First-principles data

LuNiIn2 (Cmcm)
functional: PET-OMat-S (machine-learned potential)
formation enthalpy: -0.4 eV per atom

Mg3ZnSeS2Te (Fmm2)
functional: MS-PBEl
remark: doubtful: it includes the strain energy of another functional's geometry
formation enthalpy: -1.1 eV per atom

BaSr2MgBi2O (I4mm)
functional: PBEsol
formation enthalpy: -1.3 eV per atom

Sr4Ga3Ge (Pmm2)
functional: PBEsol
formation enthalpy: -0.5 eV per atom

Mg4Au3Al (R-3m)
functional: HSE06
remark: doubtful: it includes the strain energy of another functional's geometry
formation enthalpy: -0.4 eV per atom

Hf8In (I4/mmm)
functional: MACE-MPA-0 (machine-learned potential)
formation enthalpy: 0.0 eV per atom

La2NiSb (Pnma)
functional: PBEsol
formation enthalpy: -0.8 eV per atom

CrNbO3 (R-3c)
functional: r2SCAN
formation enthalpy: -2.3 eV per atom

Ba5Hf4Se13 (I4/mmm)
functional: PBEsol
formation enthalpy: -1.7 eV per atom

ZrIr2SiGe (I4mm)
functional: TM
remark: doubtful: it includes the strain energy of another functional's geometry
formation enthalpy: -0.8 eV per atom

Pb2ZnO2Cl2 (C2/m)
functional: rev-vdW-DF2
formation enthalpy: -1.4 eV per atom

NaAg3HfTe4 (P-43m)
functional: LDA
remark: doubtful: it includes the strain energy of another functional's geometry
formation enthalpy: -0.4 eV per atom

AgZn2GaS4 (Aem2)
functional: r²SCAN-L
remark: doubtful: it includes the strain energy of another functional's geometry
formation enthalpy: -0.8 eV per atom

CdIrSn2 (Cmcm)
functional: SCAN
remark: doubtful: it includes the strain energy of another functional's geometry
formation enthalpy: -0.2 eV per atom

Pd2PtSn4 (C2/m)
functional: r2SCAN
formation enthalpy: -0.4 eV per atom

CsBiS2 (R3m)
functional: RPA@r²SCAN
remark: doubtful: it includes the strain energy of another functional's geometry
formation enthalpy: -1.0 eV per atom